DFT results

compound & symmetry & case & method & remark & result \\
\hline
Al5Ni2Pt2Rh & P4/mmm & (1 1 0)-oriented surface, 6.2 Å film & PBEsol & doubtful: the k-mesh, or the interpolation on it, may be too coarse & work function φ 4.88 eV \\
La2AcO4I & P4/mmm & - & PBEsol & - & cell volume per atom 20.9 Å3/atom \\
RhNb8 & I4/mmm & (1 1 0)-oriented surface, 6.8 Å film & LDA & doubtful: it includes the strain energy of another functional's geometry & surface formation energy 2.91 J m-2 \\
Hf3SiN & Cmcm & - & PBEsol & - & cell volume per atom 15.5 Å3/atom \\
Mg3STe2 & Imm2 & - & HSE06 & - & cell volume per atom 29.5 Å3/atom \\
SnTeS4 & C2/m & nanosheet, 5 layers & HSE06+D3 & - & cleavage energy Ecl 0.23 J m-2 \\
CdMg2Se3 & Cc & (0 1 0)-oriented surface, 12.7 Å film & N12-SX & - & valence band maximum below the vacuum level 6.60 eV \\
GaCu2Hf2 & P4/mbm & (1 0 0)-oriented surface, 13.0 Å film & r²SCAN & - & density of states within about 0.2 eV of the Fermi energy 0.571 states/eV per atom \\